elementary step CoCl$_2$* → CoCl* + Cl* on CoSi(100) (Co/Si termination, N(CH$_3$)$_2$ precoverage 3.4 nm⁻²), 1.17 nm² cell; rev-vdW-DF2 (remark: this method missed its lab check on clean surfaces' barriers); activation energy (E$_a$) relative to the adsorbed reactant state: 0.42 eV; reverse activation energy relative to the separately adsorbed products: 1.07 eV; TS energy vs. gas-phase reactant: -2.95 eV; ΔE$_a$,app (covered − clean), with gas-phase reference states: 0.38 eV
reaction Cu(acac)* → Cu(CH3C(O)CHC(CH2)O)* + H* on Al/Cu-terminated η2-CuAl(001) (axes b < c < a), acac: acetylacetonate; r²SCAN+rVV10//rev-vdW-DF2 (remark: the same calculation in rev-vdW-DF2 missed its lab check); activation energy (E$_a$) relative to the adsorbed reactant state: 1.06 eV